First-principles data

orthorhombic InS (Pbca, No. 61) was studied in r2SCAN+rVV10, where its net moment equals 0.00 μB per atom.

tetragonal Li₃Mn₃Sn₂ (P4mm, No. 99) was studied in DFT-r2SCAN (remark: the magnetic order is undecided), where its net moment equals 0.46 μB per atom.

rhombohedral AlTi₄Si₂N₈ (R3m, No. 160) was studied in DFT-r2SCAN, where its net moment equals 0.00 μB per atom.

Within r2SCAN+rVV10, tetragonal RbInSe₂ (I4/mcm, No. 140) is found to have a net moment of 0.00 μB per atom.

Within DFT-HSE06, hexagonal Ba₂Pb (P6₃/mmc, No. 194) is found to have a net moment of 0.00 μB per atom.

Within r2SCAN+U, monoclinic Li₅Cu₃Ti₄O₁₂ (C2/m, No. 12) is found to have a net moment of 0.00 μB per atom.

trigonal AlSiCN (P3m1, No. 156) was studied in DFT-HSE06, where its net moment equals 0.00 μB per atom.

Within DFT-r2SCAN, orthorhombic BaPbMnReO₆ (Imm2, No. 44) is found to have a net moment of 0.00 μB per atom.

hexagonal Li₂RuSi₃ (P6₃/mmc, No. 194) was studied in DFT-r2SCAN, where its net moment equals 0.00 μB per atom.

1T-RhTe₂ was studied in vdW-DF-cx, where its net moment equals 0.00 μB per atom.

cubic ZrZn (Pm3̄m, No. 221) was studied in DFT-r2SCAN, where its net moment equals 0.00 μB per atom.

Within r2SCAN+U, rhombohedral GdFeO₃ (R3c, No. 161) is found to have a net moment of 0.00 μB per atom. Measurements on GdFeO3 (orthoferrite, Pnma) find a saturation moment per atom of 0.0098 μB (in a saturating field, weak ferromagnetic moment of canted antiferromagnet).

Within DFT-r2SCAN, tetragonal ZnBe₃O₄ (I4̄2m, No. 121) is found to have a net moment of 0.00 μB per atom.

Within DFT-r2SCAN, WNi4 (I4/m) is found to have a net moment of 0.00 μB per atom.

monoclinic Rb₄Al₂O₅ (P2₁/c, No. 14) was studied in DFT-r2SCAN, where its net moment equals 0.00 μB per atom.

Within DFT-r2SCAN, orthorhombic Nb₂ON₂F (Fmmm, No. 69) is found to have a net moment of 0.00 μB per atom.